DFT results

Co3IrMo12 in Fm-3 | r2SCAN | density: 10.70 g/cm³ | mean distance to the nearest neighbour: 2.516 Å | lattice constant a: 9.810 Å | mean distance from Ir to its 12 nearest neighbours: 2.774 Å | mean distance from Co to its 12 nearest neighbours: 2.731 Å
CaMg3Mo4O16 in C2 | r2SCAN | density: 4.575 g/cm³ | mean distance to the nearest neighbour: 1.868 Å | lattice constant a: 9.581 Å | lattice constant b: 11.49 Å | lattice constant c: 6.846 Å | β of the conventional cell: 133.5 °